{"formula": "ordered PbS₀.₅Se₀.₂₅Te₀.₂₅", "sg": "Pmm2, no. 25", "xc": "rev-vdW-DF2", "ΔHf [eV/atom]": -0.49}
{"formula": "CMoNTa", "sg": "P6̄, no. 174", "xc": "DFT-r2SCAN", "ΔHf [eV/atom]": -0.56}
{"formula": "MgZn3S4", "sg": "Pm", "xc": "vdW-DF-C09", "remark": "doubtful: it includes the strain energy of another functional's geometry", "ΔHf [eV/atom]": -1.15}
{"formula": "O₆Pb₂SnZr", "sg": "P4mm, no. 99", "xc": "DFT-PBE", "remark": "doubtful: it includes the strain energy of another functional's geometry", "ΔHf [eV/atom]": -1.85}
{"formula": "Bi₄O₃S₃", "sg": "P2/m, no. 10", "xc": "DFT-PBEsol", "ΔHf [eV/atom]": -0.61}
{"formula": "Cu₂InNi", "sg": "F4̄3m, no. 216", "xc": "DFT-r2SCAN", "ΔHf [eV/atom]": -0.01}
{"formula": "AlGaO₃", "sg": "R3c, no. 161", "xc": "DFT-PBEsol", "ΔHf [eV/atom]": -2.51}
{"formula": "S₂Se₄Sn₂W", "sg": "P3m1, no. 156", "xc": "rev-vdW-DF2", "ΔHf [eV/atom]": -0.31}
{"formula": "ordered VSe₀.₅S₀.₅", "sg": "P6̄m2, no. 187", "xc": "DFT-PBEsol", "ΔHf [eV/atom]": -0.80}
{"formula": "ordered Mg₀.₅Zn₀.₅O", "sg": "Cm, no. 8", "xc": "DFT-PBE", "ΔHf [eV/atom]": -2.02}
{"formula": "Ta3NbN4", "sg": "C2/m", "xc": "DFT-r2SCAN", "ΔHf [eV/atom]": -1.28}
{"formula": "FNb₂", "sg": "Fmmm, no. 69", "xc": "PET-MAD-S 1.6 (machine-learned potential)", "ΔHf [eV/atom]": -1.17}